Simulation summary

compound  space group  system  method  density of states within about 0.4 eV of the Fermi level [states/eV per atom]
Li2AgIn2  R3m, No. 160  neutral Li on the In site (LiIn) (next to 4 Ag, 3 In and 7 Li), 35-atom cell  PBE  0.251
Ti2InC MAX phase  -  -  PW91  0.384